Calculated properties

GGA-PBE run on LiNd2AgBi4 in #115 finished: density = 9.189 g/cm³, mean distance to the nearest neighbour = 3.121 Å, lattice constant a = 4.601 Å, lattice constant c = 10.58 Å, mean distance from the Bi site to its 8 nearest neighbours = 3.261 Å
rev-vdW-DF2 run on InPbTe in #166 finished: density = 6.495 g/cm³, mean distance to the nearest neighbour = 2.925 Å, lattice constant a = 4.541 Å, lattice constant c = 38.62 Å, mean distance from the In site to its 4 nearest neighbours = 2.925 Å
DFT-LDA run on Ga4AlIn3As8 in #160 finished: density = 5.403 g/cm³, mean distance to the nearest neighbour = 2.460 Å, lattice constant a = 8.155 Å, lattice constant c = 20.01 Å, mean distance from the As site to its 4 nearest neighbours = 2.500 Å
GGA-PBE run on TiNbMo2O10 in #99 finished: density = 4.049 g/cm³, mean distance to the nearest neighbour = 1.759 Å, lattice constant a = 6.925 Å, mean distance from the Ti site to its first shell of neighbours = 1.686 Å
DFT-LDA run on wurtzite GaN in P63mc finished: density = 6.268 g/cm³, mean distance to the nearest neighbour = 1.930 Å, lattice constant a = 3.156 Å, lattice constant c = 5.144 Å, mean distance from the Ga site to its 4 nearest neighbours = 1.931 Å; vs lab value: density = 6.095 g/cm³ (wurtzite, 300 K), a = 3.189, c = 5.186 Å (wurtzite, single crystal, 5e+19 carriers per cm³, 298 K, high-pressure grown platelets)
GGA-PBEsol run on Ge7Sn in Amm2 finished: density = 5.341 g/cm³, mean distance to the nearest neighbour = 2.484 Å, lattice constant a = 4.097 Å, lattice constant b = 8.198 Å, lattice constant c = 11.61 Å, mean distance from the Sn site to its 4 nearest neighbours = 2.586 Å
DFT-LDA run on MnZnTe2 in #160 (remark: not the ground state) finished: density = 5.617 g/cm³, mean distance to the nearest neighbour = 2.618 Å, lattice constant a = 4.272 Å, lattice constant c = 21.07 Å, shortest distance from Zn to another atom = 2.613 Å
GGA-PBEsol run on CuCoNi2 in #166 finished: density = 9.397 g/cm³, mean distance to the nearest neighbour = 2.441 Å, lattice constant a = 2.462 Å, lattice constant c = 24.22 Å, mean distance from the Cu site to its 12 nearest neighbours = 2.483 Å
GGA-PBE run on Co3Pd in #44, spins alternating (100) planes finished: density = 9.566 g/cm³, mean distance to the nearest neighbour = 2.507 Å
DFT-LDA run on DyY in Pm-3m (remark: not the ground state) finished: density = 7.146 g/cm³, mean distance to the nearest neighbour = 3.360 Å, lattice constant a = 3.880 Å, shortest distance from Y to another atom = 3.360 Å
GGA-PBEsol run on Al2TaVO8 in #8 finished: density = 5.093 g/cm³, mean distance to the nearest neighbour = 1.801 Å, lattice constant a = 12.00 Å, lattice constant b = 3.697 Å, lattice constant c = 6.393 Å, β of the conventional cell = 108.0 °
GGA-PBEsol run on PtTiN2 in #166 finished: density = 10.95 g/cm³, mean distance to the nearest neighbour = 2.137 Å, lattice constant a = 3.155 Å, lattice constant c = 14.30 Å, mean distance from the Pt site to its 6 nearest neighbours = 2.269 Å
GGA-PBEsol run on titanium trialuminide in #25 finished: density = 3.365 g/cm³, mean distance to the nearest neighbour = 2.775 Å, lattice constant a = 2.775 Å, lattice constant b = 4.670 Å, lattice constant c = 4.905 Å, shortest distance from Al to another atom = 2.775 Å; vs lab value: TiAl3 (I4/mmm): density = 3.4 g/cm³
GGA-PBEsol run on In2B2N3P in P3m1 finished: density = 5.551 g/cm³, mean distance to the nearest neighbour = 1.761 Å, lattice constant a = 3.220 Å, lattice constant c = 10.81 Å, mean distance from the In site to its first shell of neighbours = 2.104 Å
GGA-PBEsol run on Ba2ZrTiO6 in P4mm, at 6 GPa finished: density = 6.385 g/cm³, mean distance to the nearest neighbour = 2.118 Å, shortest distance from Ti to another atom = 1.820 Å
GGA-PBE run on Ce2RuAlO6 in #87 finished: density = 7.284 g/cm³, mean distance to the nearest neighbour = 2.008 Å, lattice constant a = 5.408 Å, lattice constant c = 7.862 Å, mean distance from the Ce site to its 8 nearest neighbours = 2.558 Å